Calculated properties

## bixbyite In2O3, C_O-V_O, charge +1, spin 1/2, about C1 symmetry, nucleus: In with 4 O at 2.06 to 2.30 Å and 1 C at 2.12 Å, 2.12 Å from the atom with the most spin
DD-PBE0 on HSE06 geometries results
remark: this charge is never the stable one
e²Qq/h of ¹¹⁵In: -337 MHz
atomic spin population (Voronoi partitioning): -0.005 electrons